Simulation summary

## a-SiO₂ slab with 4.1 surface OH per nm², tris(acetylacetonato)ruthenium adsorbed on a full inhibitor layer of (dimethylamino)trimethylsilane (bound by SiMe3(NMe2) + H* → SiC3H9* + C2H7N; 2.8 per nm²), 1.45 nm² slab cell, gas phase at 10 Pa
transition-state theory on r2SCAN+rVV10 results
remark: not checked against measurements; crowded by its periodic images; one patch of a glass that a learned potential made; the slab has a lower form; with estimated vibrations
log10 θeq of the intact molecule at 250 °C, neglecting reactions: -8.0

## β-Si3N4(0001) with 6.0 OH and 6.0 NH per nm², carrying the product of O-H* + Ru(EtCp)2 → O-Ru(EtCp)* + EtCpH, H2 adsorbed, 1.50 nm² cell, gas at 10 Pa
transition-state theory on optB88-vdW//r2SCAN+rVV10 results
remark: not checked against measurements; includes a rearrangement of the surface; the slab has a lower form
log10 θeq of the intact molecule at 250 °C, neglecting reactions: -6.8

## bare W(110) slab, tetrakis(dimethylamido)zirconium adsorbed on a full inhibitor layer of (dimethylamino)trimethylsilane (bound by SiMe3(NMe2) → SiC5H14N* + ½ H2; 2.0 per nm²), 1.48 nm² slab cell, gas phase at 10 Pa
transition-state theory on rev-vdW-DF2//r2SCAN+rVV10 results
remark: not checked against measurements; with estimated vibrations
log10 θeq of the intact molecule at 250 °C, neglecting reactions: -10.3

## bare Cu(111) slab, Si2Cl6 adsorbed on a full inhibitor layer of butanethiol (bound by BuSH → C4H9S* + ½ H2; 6.1 per nm²), 1.48 nm² slab cell, gas phase at 10 Pa
transition-state theory on rev-vdW-DF2//r2SCAN+rVV10 results
remark: not checked against measurements; with estimated vibrations
log10 θeq of the intact molecule at 400 °C, neglecting reactions: -11.3

## clean TiN(100) surface, dichlorobis(cyclopentadienyl)hafnium adsorbed, 1.16 nm² slab cell, gas phase at 10 Pa
transition-state theory on optB88-vdW//r2SCAN+rVV10 results
remark: not checked against measurements
log10 θeq of the intact molecule at 250 °C, neglecting reactions: -2.0

## a-Al₂O₃ slab with 7.2 surface OH per nm², MoO2Cl2 adsorbed on a full inhibitor layer of bis(dimethylamino)dimethylsilane (bound by SiMe2(NMe2)2 + H* → SiC4H12N* + C2H7N; 1.8 per nm²), less one molecule per cell,, 1.11 nm² slab cell, gas phase at 10 Pa
transition-state theory on rev-vdW-DF2//r2SCAN+rVV10 results
remark: not checked against measurements; one patch of a glass that a learned potential made; the slab has a lower form; with estimated vibrations
log10 θeq of the intact molecule at 400 °C, neglecting reactions: -4.5

## bare Ru(0001) slab, bis(ethylcyclopentadienyl)ruthenium adsorbed on a full inhibitor layer of benzotriazole (bound by benzotriazole → C6H5N3*; 1.9 per nm²), less one molecule per cell,, 1.57 nm² slab cell, gas phase at 10 Pa
transition-state theory on optB88-vdW//r2SCAN+rVV10 results
remark: not checked against measurements; with estimated vibrations
log10 θeq of the intact molecule at 250 °C, neglecting reactions: -0.4

## bare Mo(110), MoCl5 adsorbed on a full inhibitor layer of trimethoxy(phenyl)silane (bound by SiPh(OMe)3 → SiC9H13O3* + ½ H2; 1.3 per nm²), less one molecule per cell,, 1.54 nm² cell, gas at 10 Pa
transition-state theory on r2SCAN+rVV10 results
remark: not checked against measurements; a better pose may have been missed; the adsorbed precursor is ionized, so this holds only at about one per cell; with estimated vibrations
log10 θeq of the intact molecule at 400 °C, neglecting reactions: -3.9

## a-HfO₂ slab with 6.7 surface OH per nm², (cyclopentadienyl)tris(dimethylamido)hafnium adsorbed on a full inhibitor layer of hexafluoroacetylacetone (enol) (bound by Hhfac + OH* → C5HO2F6* + H2O; 2.5 per nm²), less one molecule per cell,, 1.19 nm² slab cell, gas phase at 10 Pa
transition-state theory on HSE06-D3(BJ)//r2SCAN+rVV10 results
remark: not checked against measurements; one patch of a glass that a learned potential made; the reference layer relaxed to a lower form; with estimated vibrations
log10 θeq of the intact molecule at 250 °C, neglecting reactions: -6.5